15R-SiC, uniaxial ε_[1-100] = +1.6%, ε_⊥ = 0 / OFR2 / effective mass of electrons 0.35 m0 [experiment: unstrained SiC (15R, R3m): electron mass = 1 m_e]
CaIn2BaCl6 (calcium indium barium chloride) (R3), same cell size and shape as CaIn2PbCl6 / HSE06 hybrid DFT / effective mass of electrons 0.89 m0
Cd3SnSi2O8 (C2/m) / DFT (PBEsol) / effective mass of electrons 0.68 m0
C12H6N2O2S2 (P21/c) / rVV10 (remark: doubtful) / effective mass of electrons 3.17 m0
YAgSSe (P21), at a pressure of 6 GPa / LAK / effective mass of electrons 0.68 m0
C5H8O3 (C2/c) / HSE06+D3 / effective mass of electrons 3.11 m0
NaLaIn2I6 (sodium lanthanum indium iodide) (R3), -4.5% uniaxial strain parallel to [0001] / SCAN (remark: doubtful) / effective mass of electrons 7.75 m0
ScGaWO6 (P-31c) / r2SCAN meta-GGA (remark: doubtful) / effective mass of electrons 1.00 m0
CuMoO4 (copper molybdenum oxide) (Cmcm) / r2SCAN meta-GGA (remark: doubtful) / effective mass of electrons 3.76 m0
ordered Sr0.5Ca0.5S2 (P4/nbm) / TASK / effective mass of electrons 0.61 m0
Ga2F3 (C2/m) / GLLB-SC / effective mass of electrons 0.68 m0
CsNa2Sb (cesium sodium antimonide) (R-3m) / HSEsol / effective mass of electrons 0.14 m0
AlN (F-43m), at 9 GPa / DFT (PBEsol) / effective mass of electrons 0.36 m0
InAsS3Se (P1) / mTASK / effective mass of electrons 1.14 m0
C2H7N3O2 (P-1), biaxially strained by -1.2% in the (010) plane / r2SCAN meta-GGA / effective mass of electrons 3.36 m0
C12H8AgN5O3 (C2) / rVV10 (remark: doubtful) / effective mass of electrons 2.65 m0
C7H7IN2S (P-1), at a pressure of 2 GPa / HSEsol / effective mass of electrons 2.38 m0
Hf2PtS4Se2 (Cm) / r²SCAN+D3(BJ) (remark: doubtful) / effective mass of electrons 1.15 m0
CaGa4O7 (calcium gallium oxide) (C2/c), +1% uniaxial strain parallel to [010] / DFT (PBEsol) / effective mass of electrons 0.35 m0
Cs2InBiBr6 (cesium indium bismuth bromide) (Fm-3m), biaxially strained by +2% in the (001) plane / TASK / effective mass of electrons 0.27 m0
SnH3BCl5NSi (P21/m) / r²SCAN+D3(BJ) / effective mass of electrons 2.24 m0
Ga5Sb3Se3 (Pmm2) / GLLB-SC (remark: doubtful) / effective mass of electrons 0.08 m0
Be2CuScTe4 (beryllium copper scandium telluride) (I-42m) / DFT (PBEsol) / effective mass of electrons 0.75 m0
Fr3HF2 (P-3m1) / DFT (PBEsol) / effective mass of electrons 0.36 m0